Simulation summary

PBEsol run on AgCu2Al3 in Fmm2, +1.6% biaxial strain in the (001) plane, other dimensions held finished: calculated band gap = 0.00 eV
PBEsol run on Co2PBr in P-6m2, -1% biaxial strain in the (0001) plane finished: mean carrier speed at the Fermi energy = 2.138 10⁵ m/s, energy relative to the unstrained structure = 2.175 meV per atom, half-trace of the in-plane stress tensor (compression negative) = -2.517 GPa
r2SCAN+rVV10 run on HfTiN2 in P-6m2, -1% uniaxial strain along [1-100] finished: near-Fermi-level density of states (DOS, window half-width ≈ 0.2 eV) = 0.266 states/eV per atom
LDA run on ordered Mg0.4Zn0.6O in Imm2, -2.25% biaxial strain in the (001) plane finished: effective mass of electrons = 0.25 m₀
PBE run on Na2AgBi3S6 in C2/m finished: effective mass of electrons = 0.24 m₀
SevenNet-l3i5 (machine-learned potential) run on Sc2CF2 in P-3m1 finished: Hill-averaged shear modulus G_H = 41.64 GPa, VRH Young's modulus = 102.9 GPa, single-crystal elastic constant C11 = 200.1 GPa, single-crystal elastic constant C12 = 52.17 GPa, single-crystal elastic constant C13 = 32.37 GPa, single-crystal elastic constant C33 = 58.38 GPa
r2SCAN+rVV10 run on MnSe2 in Pa-3, +3% biaxial strain in the (001) plane (remark: not the ground state) finished: net magnetic moment μ = 1.04 Bohr magnetons per atom [observed: MnSe2 (P-3m1): saturation moment per atom = 1.3 μB (monolayer, film, approximate, MBE-grown on GaSe-seeded GaAs)]
LDA run on VTiCN in P4/mmm finished: calculated band gap = 0.00 eV